An iron-for-indium substitution in bixbyite indium oxide (In site with S6 symmetry, neutral charge state, 5 unpaired electrons) was studied in PBEsol (partly with r2SCAN force constants) + T-matrix and Boltzmann transport (remark: the same calculation in r2SCAN missed its lab check; leaves out scattering by the defect's spin or reorientation), where its defect density required to reduce the lattice thermal conductivity by 10% at 300 K equals 4e+20 cm⁻³.
Within HSE06 on r2SCAN+rVV10 geometries, tetragonal (P42/nmc) Hf0.5Zr0.5O2 with Pb on 6.25% of the cation sites and compensating vacancies on 3.12% of the O sites (stress-free, one quasi-random Hf15Zr15Pb2O62 cell) (remark: not checked against measurements; the tetragonal cell is distorted, and is tetragonal only on average) is found to have an energy of the highest filled state with respect to the polar Pca2_1 phase's, with the anions as the alignment reference of 0.30 eV and a ΔE_C relative to the polar Pca21 phase (aligned at the anions) of 0.72 eV.
Within r2SCAN-D4/SMD//B3LYP-D4 with no outer waters, the aqueous conversion of [Ge(HPO4)(OH)4]²⁻ (trigonal bipyramidal, singlet, ligand bound by 1 phosphoryl O, protonated at phosphoryl O) to [Ge(HPO4)(OH)4(H2O)]²⁻ (octahedral, singlet, ligand bound by 1 phosphoryl O, protonated at phosphoryl O) (balanced by liquid water; ligand, in any protonation state: phosphate) (remark: not checked against measurements) is found to have a standard Gibbs free energy change at 25 °C of 21.6 kJ/mol.
In migration by the interstitial mechanism in Si2N2O in Cmc21 (path: the lowest for long-range travel along one line, charge +1) was studied in r2SCAN (remark: not checked against measurements), where its diffusion barrier at -1.5% volume change under isotropic (hydrostatic) strain equals 0.845 eV, its diffusion barrier at +1.5% volume change under isotropic (hydrostatic) strain equals 0.790 eV, its E_m at -2% biaxial (001) in-plane strain equals 0.950 eV, its E_m at +2% biaxial (001) in-plane strain equals 0.731 eV, its activation energy for migration with uniaxial stress along [100] giving -1% strain equals 0.808 eV and its activation energy for migration with uniaxial stress along [100] giving +1% strain equals 0.829 eV.